Simulation summary

Task: estimate the PET-OMat-S (machine-learned potential) result for CaLaPt$_2$Si$_4$ [Amm2].
Answer: bulk modulus 104 GPa

Task: estimate the PET-OMat-S (machine-learned potential) result for Cs$_2$TiBr$_4$I$_2$ [Immm].
Answer: bulk modulus 7 GPa

Task: estimate the r2SCAN meta-GGA result for MgZrAg [P4/nmm].
Answer: bulk modulus 74 GPa

Task: estimate the DFT (PBEsol) result for Ti$_4$NiAl$_5$ [P4/mmm].
Answer: bulk modulus 127 GPa